ScIr2In (space group P4/mmm), Au substituting for Ir, 1 in 16 / PBEsol / D(E) averaged from about 0.4 eV below to about 0.4 eV above E_F: 0.287 states/eV per atom